First-principles data

- HfZrTa2Se8, atomically thin sheet: PBEsol (remark: doubtful: it includes the strain energy of another functional's geometry) energy of mixing from HfTaSe4 and ZrTaSe4 as such sheets 0.044 meV/atom